Simulation summary

crystal & symmetry & system & functional & remark & result \\
\hline
alpha-Al$_{2}$O$_{3}$ & - & $\mathrm{F_{O}}$-$\mathrm{Ge_{Al}}$ complex, charge +1, spin 1/2, about C1 symmetry, nucleus: F with 3 Al at 1.82 to 2.12 Å, part of the defect, 2.3 Å from the atom with the most spin & HSE06 & this charge is never the stable one & Voronoi spin population of the atom 0.093 electrons; site-projected net spin of s character (PAW sphere) 0.009 electrons; net p-electron spin within the atom's projector augmented-wave sphere 0.043 electrons \\
monoclinic HfO2 & P21/c & C on O's site next to interstitial Cu, charge 0, spin 1/2, on the O site with 4 Hf at a mean 2.20 Å, about C1 symmetry, nucleus: Cu with 1 C at 1.87 Å, 2 O at 1.91 to 1.98 Å and 3 Hf at 2.59 to 2.72 Å, part of the defect, 1.87 Å from the atom with the most spin & r²SCAN on HSE06 geometries & - & Voronoi spin population of the atom 0.117 electrons \\
ZB GaAs & - & $\mathrm{S_{As}}$-$\mathrm{H_{i}}$ complex, charge +1, spin 1/2, about C3v symmetry, nucleus: Ga with 1 H at 1.76 Å and 3 As at 2.42 Å, 3.36 Å from the atom with the most spin & HSE06 & this charge is never the stable one & Voronoi spin population of the atom 0.154 electrons; site-projected net spin of s character (PAW sphere) 0.032 electrons; net p-electron spin within the atom's projector augmented-wave sphere 0.212 electrons; d contribution to the site's PAW-sphere spin magnetisation 0.017 electrons \\
beta-Si$_{3}$N$_{4}$ & P6$_{3}$/m, No. 176 & $\mathrm{C_{N}}$-$\mathrm{Mg_{Si}}$ complex, charge 0, spin 1/2, on the N site with 3 Si at a mean 1.73 Å, about C1 symmetry, nucleus: Si with 4 N at 1.63 to 1.99 Å, 2.9 Å from the atom with the most spin & PBEsol on HSE06 geometries & - & Voronoi spin population of the atom 0.022 electrons \\
zinc-blende SiGe & F-43m & Sn on Ge's site next to a vacancy of Si, an ordered alloy, charge +1, spin 1/2, about Cs symmetry, nucleus: Sn with 3 Si at 2.68 to 2.71 Å, part of the defect, 3.21 Å from the atom with the most spin & PBEsol on HSE06 geometries & sensitive to the k-mesh & Voronoi spin population of the atom 0.011 electrons \\
4H-SiC & - & $\mathrm{Rh_{i}}$, 4H polytype, charge 0, spin 1/2, about C1 symmetry, nucleus: Si with 3 C at 1.84 to 1.99 Å and 1 Rh at 2.14 Å, 2.66 Å from the atom with the most spin & PBEsol on HSE06 geometries & - & Voronoi spin population of the atom 0.034 electrons \\
hafnon (HfSiO$_{4}$) & - & $\mathrm{Si_{Hf}}$-$\mathrm{Y_{Hf}}$ complex, charge 0, spin 1/2, about Cs symmetry, nucleus: Si with 4 O at 1.59 to 1.70 Å, 1.7 Å from the atom with the most spin & PBEsol on HSE06 geometries & a lower, rearranged state exists & Voronoi spin population of the atom -0.006 electrons \\
monoclinic ZrO$_{2}$ & P2$_{1}$/c, No. 14 & $\mathrm{Sc_{Zr}}$, charge 0, spin 1/2, about C1 symmetry, nucleus: Sc with 7 O at 2.06 to 2.35 Å, part of the defect, 2.2 Å from the atom with the most spin & r²SCAN on HSE06 geometries & a lower, rearranged state exists & Voronoi spin population of the atom -0.011 electrons \\
quartz (SiO$_{2}$) & P3$_{2}$21, No. 154 & $\mathrm{Ir_{i}}$, charge 0, spin 1/2, about C1 symmetry, nucleus: Si with 4 O at 1.64 to 2.03 Å and 1 Ir at 2.25 Å, 2.25 Å from the atom with the most spin & DD-PBE0 on HSE06 geometries & - & Voronoi spin population of the atom -0.020 electrons \\
zinc-blende InP & F-43m & N on P's site next to a vacancy of P, charge 0, spin 1/2, about C1 symmetry, nucleus: P with 4 In at 2.54 to 2.63 Å, 6.3 Å from the atom with the most spin & DD-PBE0 on HSE06 geometries & this charge is never the stable one & Voronoi spin population of the atom 0.011 electrons \\
zinc blende GaP & - & $\mathrm{Au_{Ga}}$, charge -1, spin 1/2, about Cs symmetry, nucleus: P with 3 Ga at 2.33 to 2.35 Å and 1 Au at 2.42 Å, with the most spin & r²SCAN on HSE06 geometries & - & Voronoi spin population of the atom 0.267 electrons \\
diamond (C) & - & $\mathrm{Sc_{C}}$, charge 0, spin 1/2, about Cs symmetry, nucleus: C with 3 C at 1.46 to 1.51 Å and 1 Sc at 1.86 Å, with the most spin, mean of 2 alike & r²SCAN on HSE06 geometries & - & Voronoi spin population of the atom 0.297 electrons \\